Relaxed structures from a DFT study of Al substituting for Mo at the coincidence interface of tetragonal MoSi2(110) with O-terminated α-quartz SiO2(0001)

They can include metastable forms and reference structures, such as a clean host or a free molecule. Learned potentials proposed many of the starting structures, and made any amorphous part.

A periodic cell (AlMo46O84Si129), relaxed in r2SCAN with the first 48 atoms held:
260
Lattice="13.5521 0 0 6.7438 11.755 0 -0.2335 0.089 22.9267" pbc="T T T"
Si 16.516 5.208 0.252
Si 14.206 8.975 0.281
Si 16.353 10.419 0.336
Si 7.395 2.476 0.444
Si 11.933 5.32 0.374
Si 7.378 5.059 0.493
Si 9.69 6.48 0.521
Si 7.354 10.395 0.459
Si 11.919 10.469 0.474
Mo 9.691 11.632 0.635
Si 2.939 2.711 0.666
Mo 9.672 3.852 0.741
Mo 14.16 3.919 0.703
Mo 7.372 7.801 0.739
Mo 16.52 7.82 0.676
Mo 18.681 11.581 0.721
Si 5.207 1.284 0.845
Mo 5.17 3.839 0.82
Si 14.221 6.475 0.783
Mo 11.906 7.844 0.814
Mo 14.148 11.671 0.774
Si 9.551 1.259 0.918
Si 5.196 6.381 0.853
Si 9.777 9.135 0.862
Si 18.684 9.075 0.961
Si 13.561 1.619 1.105
Si 11.735 5.017 20.385
Si 16.52 6.663 20.63
Si 7.005 3.799 20.745
Si 12.997 10.16 20.708
Si 10.858 0.272 20.845
Si 2.146 1.629 20.866
O 11.549 3.495 20.899
Si 7.978 8.313 20.953
O 2.802 5.294 21.49
O 13.618 8.91 21.526
O 2.365 0.235 21.636
O 16.378 7.924 21.607
O 7.434 2.557 21.688
O 6.739 5.064 21.739
O 11.591 6.006 21.662
O 17.234 10.795 21.851
O 12.468 11.173 21.883
O 11.331 1.356 22
O 8.478 7.139 22.009
O 7.2 9.367 21.969
O 1.94 2.75 22.056
Si 11.523 3.014 22.494
Si 4.029 0.562 2.94
Mo 1.801 1.885 2.879
Si 8.577 3.204 2.909
Si 13.049 3.306 2.926
Si 6.304 4.482 2.924
Si 10.808 4.502 2.855
Si 15.312 4.529 2.893
Mo 8.555 5.829 2.932
Si 10.821 7.13 2.938
Si 15.355 7.148 2.921
Si 8.515 8.412 2.933
Si 13.062 8.453 2.913
Si 8.55 11.036 2.889
Si 13.071 11.019 2.901
Si 17.55 11.033 2.89
Si 8.535 0.551 3.005
Mo 6.29 1.891 3.004
Mo 10.836 1.87 2.981
Si 4.048 3.228 2.961
Mo 4.037 5.831 3.007
Mo 13.075 5.84 2.957
Si 6.311 7.117 2.974
Si 17.537 8.421 3.02
Mo 6.297 9.726 3.013
Mo 10.787 9.744 3.016
Mo 15.328 9.728 3.002
Si 13.073 0.472 3.067
Si 5.188 1.244 5.179
Si 0.669 1.251 5.216
Si 9.715 1.255 5.205
Si 2.892 2.546 5.182
Si 7.435 2.549 5.214
Si 11.944 2.557 5.209
Mo 14.201 3.842 5.19
Mo 5.165 3.857 5.215
Mo 9.69 3.861 5.197
Si 7.442 5.165 5.184
Si 11.939 5.165 5.211
Si 16.451 5.169 5.222
Si 5.148 6.463 5.207
Si 9.663 6.451 5.174
Si 14.178 6.462 5.183
Mo 7.418 7.77 5.23
Mo 11.936 7.767 5.211
Mo 16.449 7.77 5.245
Si 5.165 9.084 5.242
Si 9.678 9.082 5.2
Si 14.203 9.09 5.19
Si 7.408 10.367 5.244
Si 11.93 10.38 5.219
Si 16.432 10.375 5.208
Mo 9.648 11.708 5.199
Mo 14.178 11.693 5.224
Mo 18.707 11.684 5.24
Si 4.04 0.57 7.412
Mo 1.784 1.894 7.446
Mo 10.789 1.906 7.417
Si 10.81 7.106 7.432
Si 15.321 7.128 7.446
Mo 10.793 9.724 7.448
Si 8.564 0.607 7.46
Si 13.044 0.623 7.494
Mo 6.295 1.895 7.451
Si 4.048 3.212 7.451
Si 8.571 3.209 7.492
Si 13.067 3.195 7.522
Si 6.287 4.501 7.464
Si 15.32 4.494 7.528
Mo 4.026 5.823 7.457
Mo 8.55 5.798 7.458
Mo 13.071 5.798 7.481
Si 6.289 7.118 7.494
Si 8.55 8.404 7.484
Si 13.061 8.428 7.468
Si 17.604 8.45 7.544
Mo 6.277 9.705 7.506
Mo 15.312 9.743 7.479
Si 8.516 11.026 7.484
Si 13.052 11.045 7.492
Si 17.576 11.047 7.508
Si 10.806 4.469 7.551
Si 5.13 1.253 9.628
Si 2.934 2.432 9.648
Mo 5.138 3.85 9.61
Mo 11.961 7.755 9.644
Mo 9.613 11.652 9.639
Si 0.629 1.254 9.667
Si 9.839 1.303 9.726
Si 7.377 2.55 9.713
Si 7.431 5.114 9.683
Si 2.947 5.236 9.725
Si 9.746 6.443 9.66
Si 5.126 6.459 9.735
Si 14.176 6.463 9.709
Mo 7.46 7.709 9.724
Mo 16.436 7.831 9.703
Si 9.736 9.037 9.724
Mo 18.7 11.634 9.655
Mo 14.123 11.734 9.688
Mo 14.36 3.849 9.792
Mo 9.641 3.899 9.75
Si 12.052 5.061 9.781
Si 14.19 9.14 9.756
Si 7.412 10.32 9.787
Si 11.858 10.363 9.752
Si 16.38 10.488 9.757
Mo 5.141 9.152 10.125
Al 11.522 2.702 11.399
Si 6.773 0.562 11.918
Si 15.651 3.968 11.872
Si 7.644 6.718 11.913
Si 16.677 8.736 11.924
Si 8.92 11.423 11.905
Si 12.299 7.612 11.967
O 10.102 3.643 12.071
O 3.563 3.289 12.334
O 5.444 1.326 12.528
O 18.271 8.793 12.519
O 0.838 0.168 12.693
O 12.464 2.081 12.715
O 8.765 5.841 12.721
O 13.578 7.009 12.782
O 6.357 6.682 12.948
O 15.806 9.665 12.928
O 9.566 10.298 12.874
O 15.323 4.962 13.124
O 11.322 8.195 13.124
O 7.695 0.257 13.226
Si 4.523 2.409 13.329
Si 9.424 4.469 13.306
Si 13.378 1.09 13.584
Si 5.556 7.915 13.634
Si 14.357 6.056 13.837
Si 10.445 9.354 13.829
Si 15.257 10.804 13.941
O 5.558 3.383 14.096
O 8.237 3.626 14.054
O 3.505 1.611 14.307
O 10.601 4.864 14.341
O 6.679 8.858 14.321
O 12.411 0.128 14.472
O 14.392 1.897 14.577
O 4.448 7.338 14.647
O 11.503 10.321 14.571
O 13.235 5.279 14.689
O 15.333 6.987 14.732
O 9.373 8.58 14.749
O 16.515 11.451 14.685
O 14.191 10.094 14.919
Si 6.903 3.561 14.994
Si 2.267 1.857 15.342
Si 11.79 5.135 15.401
Si 7.897 8.729 15.395
Si 17.89 11.768 15.469
Si 16.703 7.114 15.593
Si 12.739 10.263 15.617
O 6.729 4.945 15.806
O 7.001 2.314 16.025
O 2.473 3.301 16.01
O 10.912 1.417 16.228
O 11.456 6.513 16.18
O 7.652 7.399 16.242
O 7.899 10.053 16.293
O 2.33 0.67 16.436
O 11.913 3.881 16.407
O 3.387 5.754 16.42
O 12.694 11.646 16.43
O 12.522 8.968 16.528
O 18.153 10.553 16.508
O 16.566 8.403 16.555
Si 7.274 5.992 16.909
Si 6.561 1.209 17.129
Si 2.717 4.452 17.108
Si 11.323 2.618 17.221
Si 11.977 7.626 17.23
Si 8.503 11.168 17.28
O 8.625 5.374 17.542
Si 17.355 9.502 17.455
O 14.831 4.872 17.717
O 7.913 0.771 17.915
O 9.995 3.121 17.998
O 6.102 6.3 17.977
O 13.247 7.033 18.019
O 5.387 1.787 18.083
O 12.468 2.061 18.219
O 3.743 3.893 18.212
O 10.721 8.072 18.155
O 9.701 10.544 18.178
O 7.257 11.652 18.172
O 16.246 10.342 18.293
O 4.906 8.72 18.353
Si 9.35 4.457 18.652
Si 14.175 5.937 18.751
Si 5.557 7.393 19.047
Si 15.335 11.506 18.972
Si 13.245 0.937 19.083
Si 4.535 2.769 19.058
Si 10.346 9.353 19.078
O 10.562 5.318 19.304
O 15.386 6.707 19.471
O 8.216 4.057 19.718
O 13.211 5.125 19.751
O 11.719 9.82 19.778
O 14.136 10.842 19.804
O 9.574 0.624 19.939
O 3.432 1.952 19.922
O 4.435 6.673 19.931
O 6.865 7.816 19.912
O 18.897 11.806 19.908
O 0.761 1.677 20.034
O 5.607 3.508 19.999
O 9.246 8.916 20.184

A periodic cell (Mo47O84Si129), relaxed in r2SCAN with the first 48 atoms held:
260
Lattice="13.5521 0 0 6.7438 11.755 0 -0.2335 0.089 22.9267" pbc="T T T"
Si 16.516 5.208 0.252
Si 14.206 8.975 0.281
Si 16.353 10.419 0.336
Si 7.395 2.476 0.444
Si 11.933 5.32 0.374
Si 7.378 5.059 0.493
Si 9.69 6.48 0.521
Si 7.354 10.395 0.459
Si 11.919 10.469 0.474
Mo 9.691 11.632 0.635
Si 2.939 2.711 0.666
Mo 9.672 3.852 0.741
Mo 14.16 3.919 0.703
Mo 7.372 7.801 0.739
Mo 16.52 7.82 0.676
Mo 18.681 11.581 0.721
Si 5.207 1.284 0.845
Mo 5.17 3.839 0.82
Si 14.221 6.475 0.783
Mo 11.906 7.844 0.814
Mo 14.148 11.671 0.774
Si 9.551 1.259 0.918
Si 5.196 6.381 0.853
Si 9.777 9.135 0.862
Si 18.684 9.075 0.961
Si 13.561 1.619 1.105
Si 11.735 5.017 20.385
Si 16.52 6.663 20.63
Si 7.005 3.799 20.745
Si 12.997 10.16 20.708
Si 10.858 0.272 20.845
Si 2.146 1.629 20.866
O 11.549 3.495 20.899
Si 7.978 8.313 20.953
O 2.802 5.294 21.49
O 13.618 8.91 21.526
O 2.365 0.235 21.636
O 16.378 7.924 21.607
O 7.434 2.557 21.688
O 6.739 5.064 21.739
O 11.591 6.006 21.662
O 17.234 10.795 21.851
O 12.468 11.173 21.883
O 11.331 1.356 22
O 8.478 7.139 22.009
O 7.2 9.367 21.969
O 1.94 2.75 22.056
Si 11.523 3.014 22.494
Si 4.029 0.562 2.943
Mo 1.8 1.884 2.883
Si 8.576 3.205 2.91
Si 13.05 3.307 2.926
Si 6.303 4.482 2.928
Si 10.807 4.502 2.855
Si 15.311 4.53 2.896
Mo 8.556 5.828 2.937
Si 10.82 7.131 2.94
Si 15.356 7.148 2.922
Si 8.514 8.411 2.935
Si 13.061 8.454 2.914
Si 8.551 11.036 2.891
Si 13.071 11.02 2.903
Si 17.549 11.033 2.888
Si 8.534 0.552 3.007
Mo 6.29 1.892 3.01
Mo 10.835 1.871 2.985
Si 4.049 3.23 2.964
Mo 4.037 5.831 3.01
Mo 13.074 5.841 2.959
Si 6.311 7.117 2.977
Si 17.537 8.421 3.021
Mo 6.296 9.727 3.016
Mo 10.787 9.745 3.018
Mo 15.327 9.729 3.006
Si 13.072 0.472 3.067
Si 5.188 1.246 5.187
Si 0.671 1.256 5.212
Si 9.717 1.257 5.204
Si 2.893 2.546 5.188
Si 7.435 2.551 5.222
Si 11.942 2.557 5.215
Mo 14.203 3.845 5.192
Mo 5.166 3.859 5.225
Mo 9.693 3.858 5.204
Si 2.9 5.17 5.227
Si 7.443 5.164 5.192
Si 11.943 5.167 5.206
Si 5.148 6.463 5.212
Si 9.663 6.451 5.177
Si 14.18 6.466 5.181
Mo 7.421 7.767 5.235
Mo 11.935 7.768 5.217
Mo 16.45 7.77 5.248
Si 5.165 9.083 5.242
Si 9.678 9.083 5.203
Si 14.203 9.092 5.195
Si 7.409 10.365 5.247
Si 11.929 10.381 5.224
Si 16.432 10.375 5.211
Mo 9.649 11.709 5.205
Mo 14.18 11.696 5.233
Mo 18.703 11.689 5.24
Si 4.033 0.575 7.423
Si 10.808 7.111 7.443
Si 15.324 7.138 7.45
Si 8.57 0.609 7.464
Si 13.054 0.604 7.472
Mo 1.771 1.9 7.455
Mo 6.304 1.896 7.463
Mo 10.813 1.925 7.459
Si 4.05 3.213 7.459
Si 8.579 3.21 7.503
Si 13.063 3.198 7.528
Si 6.293 4.502 7.48
Si 10.816 4.484 7.527
Si 15.32 4.495 7.522
Mo 4.02 5.822 7.472
Mo 8.555 5.791 7.478
Mo 13.079 5.803 7.477
Si 6.291 7.119 7.498
Si 8.546 8.405 7.49
Si 13.059 8.431 7.476
Mo 6.277 9.708 7.497
Mo 10.792 9.726 7.456
Mo 15.312 9.749 7.484
Si 8.515 11.021 7.486
Si 13.052 11.049 7.501
Si 17.58 11.048 7.505
Si 17.609 8.459 7.551
Si 5.122 1.258 9.64
Si 2.924 2.448 9.65
Mo 5.143 3.855 9.612
Mo 9.588 11.663 9.642
Si 9.791 1.281 9.725
Si 14.139 1.253 9.677
Si 7.373 2.567 9.735
Si 7.46 5.1 9.728
Si 12.041 5.075 9.749
Si 9.723 6.437 9.683
Si 5.137 6.468 9.735
Si 14.185 6.463 9.701
Mo 7.455 7.717 9.727
Mo 11.959 7.75 9.654
Mo 16.44 7.837 9.706
Si 9.73 9.039 9.733
Mo 14.128 11.74 9.696
Mo 18.698 11.686 9.652
Mo 14.296 3.809 9.792
Mo 9.734 3.854 9.781
Si 2.956 5.239 9.752
Si 14.19 9.149 9.77
Si 7.369 10.327 9.778
Si 11.845 10.37 9.753
Si 16.408 10.478 9.752
Mo 5.128 9.132 10.211
Mo 11.95 2.504 10.799
Si 6.759 0.553 11.922
O 10.051 3.684 11.936
Si 15.62 3.951 11.864
Si 7.637 6.728 11.921
Si 16.656 8.733 11.935
Si 8.937 11.378 11.908
Si 12.296 7.589 11.977
O 3.522 3.25 12.327
O 5.418 1.305 12.514
O 18.26 8.802 12.532
O 12.49 2.002 12.603
O 0.859 0.071 12.73
O 8.758 5.871 12.733
O 13.591 6.992 12.766
O 9.61 10.233 12.83
O 6.332 6.678 12.937
O 15.783 9.654 12.938
O 15.31 4.944 13.118
O 7.652 0.23 13.242
Si 9.433 4.447 13.215
O 11.331 8.14 13.161
Si 4.506 2.394 13.321
Si 13.388 1.044 13.55
Si 5.553 7.912 13.639
Si 14.353 6.042 13.835
Si 10.466 9.325 13.836
O 8.236 3.623 14.006
Si 15.242 10.796 13.953
O 5.554 3.371 14.067
O 3.505 1.597 14.315
O 10.609 4.825 14.276
O 6.69 8.851 14.309
O 12.393 0.137 14.458
O 14.388 1.894 14.524
O 11.527 10.315 14.545
O 13.228 5.283 14.694
O 15.337 6.976 14.72
O 4.449 7.344 14.658
O 16.504 11.458 14.672
O 9.384 8.604 14.783
Si 6.913 3.537 14.957
O 14.203 10.079 14.954
Si 2.247 1.836 15.325
Si 11.763 5.11 15.366
Si 7.894 8.709 15.399
Si 17.877 11.758 15.46
Si 16.699 7.096 15.593
Si 12.737 10.244 15.622
O 6.726 4.899 15.809
O 6.999 2.273 15.978
O 2.439 3.267 16.022
O 11.419 6.477 16.171
O 7.648 7.353 16.201
O 10.902 1.387 16.251
O 7.855 10.005 16.337
O 2.289 0.626 16.394
O 11.894 3.856 16.374
O 3.38 5.721 16.395
O 12.492 8.934 16.503
O 18.14 10.522 16.477
O 12.68 11.618 16.451
O 16.554 8.372 16.573
Si 7.27 5.961 16.896
Si 6.562 1.196 17.112
Si 2.709 4.43 17.103
Si 11.32 2.607 17.217
Si 11.956 7.592 17.214
Si 8.487 11.142 17.281
Si 17.352 9.486 17.448
O 8.622 5.359 17.54
O 14.834 4.863 17.725
O 7.915 0.764 17.903
O 9.999 3.114 18.006
O 6.105 6.295 17.967
O 13.237 7.009 17.997
O 5.398 1.79 18.072
O 12.476 2.065 18.213
O 3.746 3.881 18.201
O 10.717 8.055 18.157
O 9.703 10.533 18.167
O 7.26 11.65 18.186
O 4.912 8.716 18.346
O 16.25 10.338 18.288
Si 9.352 4.451 18.652
Si 14.173 5.934 18.749
Si 5.56 7.388 19.04
Si 15.337 11.502 18.965
Si 13.246 0.942 19.084
Si 4.539 2.763 19.052
Si 10.348 9.344 19.073
O 10.562 5.316 19.303
O 15.38 6.709 19.474
O 8.22 4.055 19.723
O 13.212 5.127 19.755
O 11.719 9.815 19.777
O 14.137 10.84 19.801
O 9.574 0.618 19.937
O 3.434 1.948 19.92
O 4.433 6.672 19.924
O 6.865 7.811 19.913
O 18.897 11.811 19.908
O 0.76 1.683 20.037
O 5.608 3.505 19.997
O 9.245 8.916 20.183

A slab (AlMo46O84Si129, net moment 1.7 μB), relaxed in r2SCAN with the first 48 atoms held:
260
Lattice="13.5521 0 0 6.7438 11.755 0 0 0 35.76" pbc="T T F"
Si 11.735 5.017 15.068
Si 16.52 6.663 15.313
Si 7.005 3.799 15.428
Si 12.997 10.16 15.391
Si 10.858 0.272 15.528
Si 2.146 1.629 15.549
O 11.549 3.495 15.582
Si 7.978 8.313 15.636
O 16.354 5.294 16.173
O 13.618 8.91 16.209
O 2.365 0.235 16.319
O 11.591 6.006 16.345
O 16.378 7.924 16.29
O 7.434 2.557 16.372
O 6.739 5.064 16.422
O 17.234 10.795 16.534
O 12.468 11.173 16.567
O 11.331 1.356 16.683
O 1.94 2.75 16.739
O 8.478 7.139 16.692
O 7.2 9.367 16.652
Si 11.523 3.014 17.177
Si 16.282 5.297 17.862
Si 13.972 9.064 17.891
Si 16.12 10.508 17.946
Si 11.7 5.409 17.984
Si 7.162 2.565 18.054
Si 7.144 5.148 18.103
Si 9.457 6.569 18.131
Si 7.121 10.484 18.069
Si 11.685 10.558 18.084
Mo 9.457 11.721 18.245
Si 2.705 2.8 18.276
Mo 13.926 4.008 18.313
Mo 7.139 7.89 18.349
Mo 16.287 7.909 18.286
Mo 18.447 11.67 18.331
Mo 7.171 0.005 18.384
Mo 4.936 3.928 18.43
Mo 9.439 3.941 18.351
Si 13.987 6.564 18.393
Mo 11.673 7.933 18.424
Si 9.317 1.348 18.528
Si 4.974 1.372 18.454
Si 4.962 6.47 18.463
Si 9.544 9.224 18.472
Si 18.451 9.164 18.571
Si 13.327 1.708 18.715
O 4.012 2.944 6.503
O 4.98 1.689 6.686
O 13.774 0.628 6.861
O 8.919 5.314 6.885
O 5.432 7.739 6.85
O 11.01 8.504 6.966
O 15.113 11.375 7.11
O 15.075 5.348 7.189
O 7.624 11.172 7.707
Si 4.432 2.482 7.995
O 8.366 6.208 8.11
O 17.595 9.546 8.065
O 11.45 7.615 8.238
O 15.633 4.367 8.338
Si 5.095 8.266 8.332
Si 9.086 4.781 8.402
O 16.236 9.177 8.43
Si 13.545 0.55 8.46
Si 10.579 8.978 8.452
Si 15.377 10.637 8.485
Si 14.602 5.573 8.724
O 5.468 3.345 8.866
O 3.419 1.703 8.967
O 8.162 3.59 8.964
O 9.077 8.896 8.962
O 12.121 0.214 9.081
O 10.516 4.707 9.109
O 6.397 8.839 9.107
O 13.122 5.211 9.181
O 11.347 10.199 9.18
O 4.348 7.212 9.313
O 14.044 10.127 9.269
O 14.309 1.58 9.434
O 16.227 11.612 9.48
O 15.198 6.771 9.616
Si 6.767 3.547 9.794
Si 7.783 8.754 9.907
Si 11.769 5.091 10.046
Si 2.24 1.772 10.059
Si 12.687 10.221 10.106
Si 10.924 0.047 10.151
Si 16.658 7.014 10.31
O 6.629 4.955 10.574
O 7.83 7.359 10.727
O 6.849 2.321 10.838
O 2.299 3.207 10.781
O 11.477 6.479 10.83
O 10.851 1.415 11.003
O 7.867 9.995 10.952
O 12.665 11.579 10.993
O 2.45 0.575 11.136
O 11.97 3.874 11.101
O 3.41 5.646 11.133
O 12.577 8.934 11.083
O 17.998 10.536 11.126
O 16.549 8.271 11.335
Si 7.286 6.073 11.528
Si 6.496 1.089 11.806
Si 2.718 4.365 11.816
Si 12.037 7.621 11.832
Si 11.322 2.638 11.919
Si 8.499 11.105 11.93
Si 17.295 9.471 12.122
O 8.594 5.432 12.247
O 14.874 4.83 12.493
O 7.878 0.686 12.565
O 6.132 6.504 12.574
O 13.289 7.018 12.649
O 10.001 3.187 12.687
O 10.8 8.072 12.794
O 7.25 11.663 12.802
O 5.357 1.567 12.868
O 12.451 2.076 12.943
O 3.791 3.761 12.852
O 9.65 10.472 12.885
O 16.194 10.283 13.001
O 18.442 8.821 13.081
Si 9.336 4.509 13.334
Si 14.184 5.94 13.437
Si 15.328 11.481 13.645
Si 13.247 0.927 13.744
Si 4.565 2.672 13.743
Si 5.538 7.474 13.714
Si 10.364 9.307 13.743
O 10.549 5.352 14.017
O 15.357 6.734 14.196
O 8.23 4.089 14.431
O 13.206 5.149 14.446
O 11.714 9.811 14.477
O 14.146 10.862 14.54
O 12.171 0.049 14.614
O 9.581 0.608 14.608
O 4.424 6.692 14.581
O 6.829 7.839 14.638
O 14.325 1.655 14.709
O 3.459 1.942 14.672
O 5.637 3.469 14.653
O 9.279 8.841 14.87
Mo 1.567 1.972 20.506
Si 8.336 3.29 20.51
Si 12.815 3.395 20.532
Si 6.065 4.568 20.54
Si 10.571 4.59 20.457
Si 15.078 4.619 20.505
Mo 8.318 5.916 20.547
Si 10.584 7.221 20.537
Si 15.124 7.238 20.528
Si 8.277 8.502 20.546
Si 12.83 8.549 20.517
Si 8.318 11.128 20.504
Si 12.837 11.113 20.516
Si 17.316 11.126 20.5
Si 8.298 0.643 20.62
Si 3.798 0.655 20.557
Mo 6.052 1.977 20.629
Mo 10.6 1.963 20.602
Si 3.815 3.318 20.574
Mo 3.803 5.922 20.627
Mo 12.84 5.935 20.57
Si 6.074 7.206 20.588
Si 17.302 8.512 20.633
Mo 6.063 9.82 20.63
Mo 10.553 9.837 20.637
Mo 15.095 9.821 20.625
Si 12.838 0.566 20.68
Mo 2.675 0.047 22.84
Si 4.952 1.334 22.816
Si 9.479 1.343 22.809
Si 13.994 1.356 22.822
Si 2.668 2.643 22.8
Si 7.191 2.63 22.839
Si 11.709 2.642 22.843
Mo 4.93 3.942 22.849
Mo 9.453 3.938 22.809
Mo 13.972 3.943 22.807
Si 7.197 5.255 22.79
Si 11.713 5.259 22.783
Si 16.225 5.26 22.844
Si 9.423 6.545 22.764
Si 4.913 6.552 22.83
Si 13.955 6.565 22.775
Mo 11.7 7.865 22.82
Si 9.438 9.175 22.811
Si 13.97 9.188 22.796
Si 18.483 9.169 22.842
Si 11.699 10.482 22.845
Si 16.201 10.473 22.818
Mo 7.205 0.035 22.87
Mo 11.721 0.033 22.857
Mo 7.179 7.856 22.851
Mo 16.22 7.864 22.873
Si 7.181 10.459 22.861
Si 10.552 4.593 25.028
Mo 8.309 5.888 25.049
Si 10.582 7.22 25.027
Si 12.807 8.516 25.046
Si 3.793 0.655 25.085
Si 8.336 0.68 25.146
Si 12.848 0.682 25.084
Mo 1.568 2.005 25.069
Mo 6.063 1.975 25.124
Mo 10.601 2.018 25.126
Si 3.814 3.296 25.139
Si 8.328 3.297 25.073
Si 6.026 4.574 25.073
Si 15.089 4.613 25.094
Mo 3.785 5.907 25.11
Mo 12.843 5.908 25.051
Si 6.056 7.212 25.145
Si 15.104 7.252 25.088
Si 8.305 8.483 25.11
Mo 6.07 9.825 25.071
Mo 10.559 9.818 25.068
Mo 15.083 9.848 25.1
Si 8.303 11.12 25.11
Si 17.377 11.141 25.107
Si 12.822 3.304 25.169
Si 17.334 8.538 25.156
Si 12.835 11.136 25.154
Si 13.942 1.541 27.198
Si 7.119 5.149 27.223
Si 11.641 5.246 27.181
Si 9.504 6.575 27.229
Mo 11.709 7.811 27.223
Mo 11.8 0.134 27.3
Si 7.239 2.622 27.319
Mo 9.456 3.989 27.278
Mo 13.946 4.054 27.334
Si 13.956 6.645 27.278
Mo 7.253 7.697 27.338
Si 13.843 9.21 27.257
Si 7.186 10.227 27.326
Si 16.299 10.61 27.282
Mo 9.337 11.716 27.3
Mo 7.238 0.014 27.385
Si 4.908 1.169 27.352
Si 2.698 2.466 27.356
Mo 4.92 3.875 27.373
Si 16.26 5.479 27.41
Si 4.88 6.574 27.401
Mo 16.117 7.997 27.36
Si 9.488 9.107 27.355
Si 11.582 10.386 27.383
Si 9.548 1.405 27.451
Al 18.511 9.154 27.518
Mo 11.738 2.71 27.787
Si 0.45 0.109 29
Si 2.625 3.94 29.109
Si 8.318 5.851 29.098
Si 15.149 9.698 29.126
Si 5.948 2.146 29.207
Si 12.811 5.717 29.166
